Calculated properties

pristine a-HfO2 after substitution of S for 0.8 O/nm², reaction O(surface) + H2S(g) → S(surface) + H2O(g), simulation cell with a 1.20 nm² cross-section parallel to the surface
functional: RPBE//r2SCAN+rVV10
remark: not checked against measurements; one patch of a glass that a learned potential made
mean reaction energy (from zero up to this coverage): -0.21 eV

Si(111), with one H on each top Si atom, after adsorbing 10.4 H per nm², reaction 1/2 H2(g) → H(surface), 1.15 nm² cell
functional: HSE06//r2SCAN+rVV10
remark: r2SCAN+rVV10 missed its lab check on metals; a rebuilt layer, which a real surface needn't reach
mean reaction energy (from zero up to this coverage): 0.07 eV
mean reaction energy (from 6.9 per nm² up to this coverage): -0.07 eV